DFT results

When an O atom (bonded to 2 In and 1 Zn at 2.06 to 2.09 Å) in amorphous InGaZnO4 of low density (4.75 g/cm³) (defect-free, quenched sample 4) is calculated with r²SCAN (remark: such values missed their lab check; a learned potential made the glass), the ¹⁷O QCC (C_Q) is 6.40 MHz and the quadrupole asymmetry parameter η is 0.35.
We ran HSE06 on r2SCAN geometries on an O atom (bonded to 2 In and 2 Zn; 2.66 Å from the defect) at an O vacancy holding one H (charge -1; as H on metal; the missing O was bonded to 2 In and 2 Zn; nearest metals Zn at 1.8 Å, In at 2.0 Å, Zn at 2.3 Å, In at 2.7 Å and In at 3.7 Å) in a-In–Ga–Zn–O with cation ratio In:Ga:Zn = 5:1:6 (remark: such values missed their lab check; a learned potential made the glass; it may ionize in a larger cell; metals trap two of the electrons, and in HSE06 such forms are almost never as stable as charge +1) and found that its ¹⁷O QCC (C_Q) is -2.52 MHz.
We ran HSE06 on r2SCAN geometries on an O atom (bonded to 3 In and 1 Ga at 2.02 to 2.46 Å) in a-In–Ga–Zn–O with cation ratio In:Ga:Zn = 2:2:1 (defect-free, melt-quenched sample 5) (remark: such values missed their lab check; a learned potential made the glass) and found that its ¹⁷O QCC (C_Q) is 3.09 MHz.
We ran r²SCAN on an O atom (bonded to 3 In and 1 Zn; 3.12 Å from the defect) at interstitial H (charge -1; as a hydroxyl; nearest metals In at 2.6 Å, In at 2.6 Å, Zn at 2.7 Å, Zn at 2.8 Å and Zn at 3.0 Å) in a-In–Ga–Zn–O with cation ratio In:Ga:Zn = 2:1:2 (remark: such values missed their lab check; a learned potential made the glass; it may ionize in a larger cell; metals trap two of the electrons, and in HSE06 such forms are almost never as stable as charge +1; includes a lasting rearrangement of the glass) and found that its ¹⁷O QCC (C_Q) is 3.25 MHz and its quadrupole asymmetry parameter η is 0.31.
We ran HSE06 on r2SCAN geometries on an O atom (bonded to 4 Zn at 1.95 to 2.03 Å) in a-InZnO (In:Zn = 1:5) (defect-free, melt-quenched sample 1) (remark: such values missed their lab check; a learned potential made the glass) and found that its ¹⁷O QCC (C_Q) is -2.20 MHz.
When an O atom (bonded to 3 In at 2.06 to 2.13 Å) in a-In–Ga–Zn–O with cation ratio In:Ga:Zn = 10:1:1 (defect-free, melt-quenched sample 1) is calculated with LAK on r2SCAN geometries (remark: such values missed their lab check; a learned potential made the glass), the ¹⁷O QCC (C_Q) is 4.09 MHz.
When an O atom (bonded to 2 Ga and 1 Zn; 3.22 Å from the defect) at an O vacancy (charge 0; the missing O was bonded to 1 Ga and 3 Zn; nearest metals Zn at 1.5 Å, Zn at 1.6 Å, Zn at 1.6 Å, Ga at 2.7 Å and In at 3.5 Å) in a-In–Ga–Zn–O with cation ratio In:Ga:Zn = 1:2:1 is calculated with LAK on r2SCAN geometries (remark: such values missed their lab check; a learned potential made the glass), the ¹⁷O QCC (C_Q) is 4.89 MHz.
When an O atom (bonded to 2 In and 1 Ga; 2.83 Å from the defect) at an O vacancy holding two H (charge 0; as two H on metals; the missing O was bonded to 3 In; nearest metals In at 2.0 Å, In at 2.2 Å, In at 2.3 Å, Ga at 3.0 Å and Zn at 3.1 Å) in amorphous In-Ga-Zn oxide (In:Ga:Zn = 4:2:3) is calculated with r²SCAN (remark: such values missed their lab check; a learned potential made the glass), the ¹⁷O QCC (C_Q) is 5.87 MHz and the quadrupole asymmetry parameter η is 0.25.
When an O atom (bonded to 2 In and 1 Zn; 3.52 Å from the defect) at an O vacancy holding two H (charge 0; as two H on metals; the missing O was bonded to 2 In and 2 Zn; nearest metals Zn at 1.9 Å, In at 2.1 Å, In at 2.2 Å, Zn at 3.0 Å and Zn at 3.3 Å) in amorphous In-Zn oxide (In:Zn = 1:2) is calculated with HSE06 on r2SCAN geometries (remark: such values missed their lab check; a learned potential made the glass), the ¹⁷O QCC (C_Q) is 4.41 MHz.
We ran HSE06 on r2SCAN geometries on an O atom (bonded to 3 In and 1 Zn; 2.64 Å from the defect) at an O vacancy holding one H (charge -1; as H on metal; the missing O was bonded to 2 In and 1 Zn; nearest metals In at 1.9 Å, Zn at 2.1 Å, In at 2.2 Å, In at 3.2 Å and Zn at 3.6 Å) in a-InZnO (In:Zn = 1:1) (remark: such values missed their lab check; a learned potential made the glass; the structure isn't a minimum in HSE06; it may ionize in a larger cell; metals trap two of the electrons, and in HSE06 such forms are almost never as stable as charge +1) and found that its ¹⁷O QCC (C_Q) is 2.30 MHz.
When an O atom (bonded to 3 In and 1 Zn; 2.26 Å from the defect) at interstitial H (charge -1; as a hydroxyl; nearest metals Zn at 2.3 Å, In at 2.4 Å, In at 2.7 Å, In at 2.8 Å and In at 3.0 Å) in amorphous In-Ga-Zn oxide (In:Ga:Zn = 3:1:2) is calculated with LAK on r2SCAN geometries (remark: such values missed their lab check; a learned potential made the glass; metals trap two of the electrons, and in HSE06 such forms are almost never as stable as charge +1; includes a lasting rearrangement of the glass), the ¹⁷O QCC (C_Q) is 1.15 MHz.